| Crystal | Space group | Case | Method | Remark | Result |
|---|---|---|---|---|---|
| Hf2SeS5 | Pm | - | r2SCAN+rVV10 | - | formation energy -1.36 eV atom⁻¹ |
| Zn2SiS4 | I-42m | - | strained cells' levels (r2SCAN, without spin-orbit coupling) | - | hole deformation potential Ξh 0.6 eV |
| hexagonal AlPdPr | P6̄2m | - | linear response in PBEsol | - | dimensionless e-ph coupling constant 0.50 |
| tetragonal lithium calcium orthosilicate | I4̄2m | - | Boltzmann equation in r2SCAN | - | off-diagonal share of the lattice thermal conductivity at room temperature from r2SCAN Boltzmann transport 5.00 %; highest-to-lowest directional ratio of lattice thermal conductivity κl at room temperature obtained by solving the BTE with r2SCAN force constants 1.51; lowest directional κL at room temperature (r2SCAN, phonon BTE) 5.86 W m⁻¹ K⁻¹; mean phonon Γ/ω at room temperature (r2SCAN BTE) 1.70 %; avg. lattice thermal conductivity (LTC) at room temperature with the r2SCAN meta-GGA 7.9 W m⁻¹ K⁻¹ |
| B2 InLa | - | - | r2SCAN meta-GGA | - | formation energy -0.64 eV atom⁻¹ |
| hexagonal Zr₂N₂Po | P6₃/mmc | - | r2SCAN meta-GGA | without scattering by electrons; metallic, and in good metals electrons carry most of the heat; the lattice part leaves out scattering by electrons, so may be too high | BTE-calculated LTC along the a axis at room temperature using r2SCAN 14.09 W m⁻¹ K⁻¹; κ_lat,b (300 K, BTE, r2SCAN) 14.09 W m⁻¹ K⁻¹; κL along c at room temperature (r2SCAN-BTE) 5.78 W m⁻¹ K⁻¹; isotope-pure κph at room temperature, averaged over directions (BTE, r2SCAN) 11.50 W m⁻¹ K⁻¹; largest eigenvalue of κ_lat (r2SCAN, phonon BTE, T = 300 K) 14.09 W m⁻¹ K⁻¹ |
| orthorhombic GaInS₃ | Cmc2₁ | - | ensemble Monte Carlo (on r2SCAN's valleys corrected by HSE06) | - | relative decrease in electron velocity between the peak-velocity field and twice that field 34 %; maximum of the electron velocity–field curve 1.27 10⁷ cm/s; field strength at which the electron drift velocity rises to 90% of its maximum 62 kV/cm; longitudinal electron mobility (∥ E, Monte Carlo) 300 cm²/(V s); field strength at which the electron drift velocity vd peaks 86 kV/cm; mean electron energy ⟨E⟩ (F = 100 kV/cm) 0.195 eV |
| rhombohedral ordered Hg₀.₂Cd₀.₈S | R3m | - | r2SCAN+rVV10 | - | BTE-calculated LTC along the a axis at room temperature using r2SCAN 2.30 W m⁻¹ K⁻¹; κ_lat,b (300 K, BTE, r2SCAN) 2.30 W m⁻¹ K⁻¹; κL along c at room temperature (r2SCAN-BTE) 0.73 W m⁻¹ K⁻¹; mean free path above which phonons carry half of the heat at room temperature (Boltzmann transport, r²SCAN) 10.7 nm; isotope-pure κph at room temperature, averaged over directions (BTE, r2SCAN) 1.82 W m⁻¹ K⁻¹; fractional four-phonon contribution to the inverse lifetime of heat-carrying phonons at room temperature from Boltzmann transport theory at the r2SCAN level 34.1 % |
| triclinic ordered Sb₂Se₀.₇₅S₂.₂₅ | P1̄ | - | r2SCAN with independent particles and HSE06's gap, where absorption reaches 1 per μm | - | photon energy at α = 1 × 10⁴ cm⁻¹ 1.72 eV |
| tetragonal CdCuAgSiTe₄ | I4̄ | carriers: holes, per-atom: 0.05 | r2SCAN meta-GGA | - | r2SCAN superconducting transition temperature at a doping of 0.05 holes per atom 0.0 K; anisotropic Tc at a doping of 0.05 holes per atom (r2SCAN) 0.0 K; λ (r2SCAN, 0.05 holes/atom) 0.193; ω_log (r2SCAN, 0.05 holes/atom) 8.6 meV |
| (201̄)-oriented monoclinic Cu₂Te₃ surface | C2/m | - | r2SCAN meta-GGA | - | surface formation energy 0.18 J/m² |
| Zn5Se4S | R3m | - | r2SCAN meta-GGA | - | bulk modulus B0 67 GPa |
| cubic CuPt₆Mn | Fm3̄m | - | r2SCAN meta-GGA | - | volumetric mass density 18.19 g/cm3; cohesion energy 5.46 eV atom⁻¹ |
| monoclinic SrTiAs₂O₈ | C2/m | - | r2SCAN meta-GGA | - | average volume per atom 13.9 A^3/atom |
| rhombohedral Sc₅Li₃O₈ | R3̄m | - | r2SCAN meta-GGA | - | relative spread of the superconducting gap over the Fermi surface (r2SCAN, with any SOC correction) 61 %; defect-free London length λL calculated with r2SCAN, including the spin-orbit correction if any 66 nm; coherence length ξ of the defect-free superconductor from r2SCAN, with any correction for spin-orbit interaction 119 nm; electron–phonon coupling constant times mean square phonon energy (r2SCAN, including any spin–orbit correction) 786 meV²; Allen-Dynes logarithmic average frequency ωln (r2SCAN, any SOC correction included) 33.4 meV; thermodynamic critical field Hc at 0 K 33 mT |
| PrLuO3 | Pnma | - | r2SCAN+rVV10 | - | volumetric mass density 8.41 g/cm3; signed distance to the hull of all other phases (positive above) -11 meV/atom |
| tetragonal ordered Mg₀.₅Zn₀.₅S | P4̄m2 | - | r2SCAN meta-GGA | - | ε_elec from r2SCAN 4.54 |
| wolframite InTaO4 | P2/c | - | r2SCAN meta-GGA | - | ε_elec from r2SCAN 4.50 |
| perovskite VHoO₃ | - | - | r2SCAN+DMFT at 600 K with no U on the anions | as a metal, which may be false; 4f levels left out | DMFT optical spectral weight below 0.5 eV relative to band theory 2 %; visible light transmittance of a 10 nm metal film (DMFT) 87 %; DMFT-calculated solar-weighted absorptance of the optically smooth metal 85 %; optical absorption coefficient α at λ = 633 nm (DMFT) 4.5 per μm; DMFT-calculated reflectivity R at λ = 633 nm 14 %; calculated paramagnetic bandgap Eg in the dynamical mean-field theory optics calculation 0.0 eV |
| (011̄8)-oriented rhombohedral ordered MgSe₀.₅S₀.₅ surface | R3m | - | r2SCAN+rVV10 | - | surface formation energy 0.69 J/m² |
| (100)-oriented L10 iron platinum surface | - | - | r2SCAN meta-GGA | - | E_vac − EF 4.51 eV |
| trigonal Sr₆N₃Cl₂F | P3̄m1 | - | rev-vdW-DF2 | - | magnetic moment 0.00 μB per atom |
| orthorhombic NiMgRbF₆ | Imma | - | r2SCAN+U | - | volumetric mass density 3.68 g/cm3; signed distance to the hull of all other phases (positive above) 34 meV/atom |
| monoclinic Ta₅TiC₆ | C2/m | - | r2SCAN meta-GGA | - | magnetic moment 0.00 μB per atom |
| tetragonal Ti₂Gd₂O₅Te₂ | I4/mmm | - | Boltzmann equation in r2SCAN+rVV10 | - | mean phonon Γ/ω at room temperature (r2SCAN BTE) 2.94 % |
| γ-trizinc bis(orthophosphate) | - | - | DD-r2SCANH with spin-orbit coupling | - | calculated bandgap energy 7.79 eV |
| rhombohedral In₂Mg₃Se₆ | R3̄m | temperature: 900, bands: hse06, carriers: electrons, doping: 19 | strained cells' stresses (r2SCAN+rVV10) | - | longitudinal elastic modulus (AMSET input) 66 GPa |
| monoclinic AlNi₃Li₂O₆ | C2 | - | r2SCAN+U | - | maximum longitudinal piezoelectric strain coefficient 1.4 pC/N; maximum longitudinal piezoelectric stress coefficient 0.38 C/m2; highest e31,f of a substrate-clamped film 0.39 C/m2; hydrostatic piezoelectric charge coefficient 0.4 pC/N; lowest principal piezoelectric d coefficient (E ∥ polar axis) -0.98 pC/N; largest shear component of the piezoelectric tensor dij 3.0 pC/N |
| (401̄)-oriented B-type dysprosium(III) oxide surface | - | - | r2SCAN meta-GGA | - | surface formation energy 1.23 J/m² |
| monoclinic Mn₂HgCuO₆ | C2/m | - | Slack's formula on r2SCAN+U's elastic constants | - | lattice thermal conductivity at room temperature from the Slack model 3.4 W m⁻¹ K⁻¹ |
| SrReN3 | P21/c | - | r2SCAN+rVV10 | - | volumetric mass density 6.62 g/cm3; signed distance to the hull of all other phases (positive above) 46 meV/atom; cohesion energy 5.56 eV atom⁻¹ |
| monoclinic Zn₃Se₂S | Cc | - | r2SCAN+rVV10 | - | volumetric mass density 5.00 g/cm3; signed distance to the hull of all other phases (positive above) 5 meV/atom; cohesion energy 3.13 eV atom⁻¹ |